Computed values

PBEsol gives a gallium substitutional on indium (Ga_In) in SnInAu (F-43m) (substituted fraction x = 1/8) (remark: doubtful) a N(E) within ~0.4 eV of EF of 0.325 states/eV per atom.

r2SCAN gives a neutral Ga vacancy (4-fold site) in ZnGa5O8 (I-4m2) (28-atom cell) a N(E) within ~0.4 eV of EF of 0.302 states/eV per atom.

rev-vdW-DF2 gives Ga substituting for Nb (4-fold site) in Nb3Si2 (P4/mbm) (1 in 18) a N(E) within ~0.4 eV of EF of 0.518 states/eV per atom.

HSE06 gives palladium silicide (P31m) a N(E) within ~0.4 eV of EF of 0.163 states/eV per atom.

PBEsol predicts that Ga10PdSr2 (I4/mmm) (remark: doubtful: it relaxed to a cell whose proportions differ from the given one's by over 8%) has a N(E) within ~0.4 eV of EF of 0.276 states/eV per atom.

r²SCAN+rVV10+SOC gives an aluminum substitutional on tin (Al_Sn) in SnNiY (P31m) (substituted fraction x = 1/9) a N(E) within ~0.4 eV of EF of 0.465 states/eV per atom.

r2SCAN gives a neutral potassium-site vacancy (v_K) in VAgK2Cl6 (P-3m1) (30 atoms per supercell) a N(E) within ~0.4 eV of EF of 0.346 states/eV per atom, a degree of spin polarisation around EF of 67.86 %, a net spin magnetisation per cell of 5 Bohr magnetons and a max. atomic spin moment ms of 1.623 Bohr magnetons.

LDA gives SnHgCu2Se2Te2 (C2) a N(E) within ~0.4 eV of EF of 0.166 states/eV per atom.

BEEF-vdW predicts that a neutral rhodium-site vacancy (V_Rh) (site 3 of 3) in Rh3Ir2 (P-1) (30 atoms per supercell) has a N(E) within ~0.4 eV of EF of 1.208 states/eV per atom.

r2SCAN gives Ba substituting for Th in ThRh4B4 (P42/nmc) (1 in 4) a N(E) within ~0.4 eV of EF of 0.418 states/eV per atom.

HLE17 gives Tl13Na3K8 (R-3m) a N(E) within ~0.4 eV of EF of 0.470 states/eV per atom.

PBEsol predicts that a gallium substitutional on aluminum (Ga_Al) (4-fold site) in Al4PdSi (R-3m) (substituted fraction x = 1/16) (remark: doubtful) has a N(E) within ~0.4 eV of EF of 0.341 states/eV per atom.

MS-B86bl predicts that NbRuO4 (R-3m) has a N(E) within ~0.4 eV of EF of 0.753 states/eV per atom.

PBEsol gives a gallium substitutional on zinc (Ga_Zn) in Zn2CuPd9 (P4/mmm) (substituted fraction x = 1/8) a N(E) within ~0.4 eV of EF of 0.843 states/eV per atom.

HSE06 gives a neutral phosphorus-site vacancy (V_P) (next to 2 Nb, 3 Ta and 1 W) in WNbTa4P6 (Imm2) (36 atoms per supercell) a N(E) within ~0.4 eV of EF of 0.255 states/eV per atom.

r2SCAN predicts that a neutral indium-site vacancy (V_In) in In2La6O (Fm-3m) (36 atoms per supercell) has a N(E) within ~0.4 eV of EF of 1.074 states/eV per atom.

PBEsol gives SnVO4 (I4_1md) a N(E) within ~0.4 eV of EF of 0.345 states/eV per atom, a degree of spin polarisation around EF of 96.43 % and a max. atomic spin moment ms of 0.862 Bohr magnetons.

r²SCAN+SOC predicts that a scandium substitutional on niobium (Sc_Nb) in Nb3Te4 (P6_3/m) (dopant: Sc, 16.7%) has a N(E) within ~0.4 eV of EF of 0.441 states/eV per atom.

HSE12s predicts that a neutral nitrogen interstitial defect (N_i) in Y4LaSe5 (R-3m) (30 atoms per supercell) has a N(E) within ~0.4 eV of EF of 0.382 states/eV per atom.

HSE06 predicts that Fe substituting for Co in TiTaRuCo (Pmmm) (1 in 8) has a N(E) within ~0.4 eV of EF of 0.318 states/eV per atom, a degree of spin polarisation around EF of 45.65 %, a net spin magnetisation per cell of 13.78 Bohr magnetons and a max. atomic spin moment ms of 2.441 Bohr magnetons.

SOGGA11 predicts that a neutral O interstitial in Y3Pt12Sn (P4/mmm) (32-atom cell) has a N(E) within ~0.4 eV of EF of 0.551 states/eV per atom.

r²SCAN+rVV10 gives Hf3TiN4 (C2/m) a N(E) within ~0.4 eV of EF of 0.352 states/eV per atom.

HSE06 predicts that InCoRhSc (F-43m) has a N(E) within ~0.4 eV of EF of 0.206 states/eV per atom.

r²SCAN+SOC gives WMoSTe3 (Pm) a N(E) within ~0.4 eV of EF of 0.283 states/eV per atom.